DFT-HSE06 run on In2 Se2 Te1 (I4₁md) finished: calculated band gap = 2.20 eV
DFT-r2SCAN run on C1 O6 Se1 Sr2 (Pm) finished: enthalpy of formation = -2.24 eV per atom
PBEsol with the coupling to phonons run on Na7Cd (Fm-3m) finished: linear specific heat coefficient = 13.58 mJ/(mol K²)
an independent-particle absorption spectrum with spin-orbit coupling (r2SCAN, with G0W0's shift) run on orthorhombic bismuth(III) selenide, gap: G0W0, wavelength: 589, thickness: 500 finished: calculated SOC-included offset of the absorption edge above Eg = 0.01 eV, index of refraction at λ = 589 nm with spin–orbit interaction = 4.82, birefringence at 589 nm with SOC = 0.277
r2SCAN+rVV10 run on Ag2 Ba1 Sn1 Te4 (I4̄2m) finished: volume = 33.4 Å3/atom
the learned potential PET-MAD, at its own relaxed structure and not DFT's run on Be1 N4 Th2 Zn1 (Cm) finished: volume V from ML-potential-only geometry optimization = 15.07 Å3/atom, formation energy ΔEf predicted by a machine-learned interatomic potential (MLIP) for its own relaxed structure = -1.355 eV per atom, energy above hull after MLIP-only relaxation = 25 meV per atom
a calculation of effective masses (r2SCAN on HSE06's structure, without spin-orbit coupling) run on N2 Te1 Th2 (I4/mmm) finished: average effective mass of holes = 0.50 m₀, DOS effective mass of electrons mde = 0.80 m₀, electron effective mass in the lightest direction = 0.72 m₀, electron effective mass in the heaviest direction = 1.02 m₀, CB to CB+1 separation ΔE at the CBM k-point = 0.91 eV, density of states effective mass of holes mdh = 1.68 m₀
DFT-PBE run on Cu1 Sc1 Te2 (P6₃mc) finished: electron effective mass in the lightest direction = 0.66 m₀, electron effective mass in the heaviest direction = 1.07 m₀, DOS effective mass of electrons mde = 2.55 m₀, CB to CB+1 separation ΔE at the CBM k-point = 0.15 eV, minimum energy separation to the next conduction band for states near the CBM = 0.03 eV, mh* along the lightest direction = 0.21 m₀
DFT-r2SCAN run on Ir1 Si1 Ti1 (Pnma) finished: volume = 14.5 Å3/atom
DFT-HSE06 run on Cl6 N1 S2 Sb1 (Immm) finished: calculated band gap = 2.59 eV
DFT-r2SCAN run on Ag1 Ga1 Se4 Si1 (I4̄) finished: mass density = 4.95 g/cm3, energy relative to competing phases = 41 meV per atom, cohesive energy of the solid = 3.42 eV per atom; vs lab value: Ag1 Ga1 Se4 Si1 (orthorhombic): density = 5.003 g/cm³ (180 K, calculated from X-ray cell)
anisotropic Eliashberg theory in r2SCAN run on Cd1 Cu1 Ra2 (R3m) finished: r2SCAN superconducting critical temperature from the anisotropic Eliashberg equations = 0.0 K